Simulation summary

- Hg3NCl3 (space group Pm, no. 6): DFT (PBEsol) electron effective mass 0.20 m_0
- CsClF6 (space group R-3, no. 148), (0001) plane strained biaxially by -0.8%: r2SCAN meta-GGA static k value 8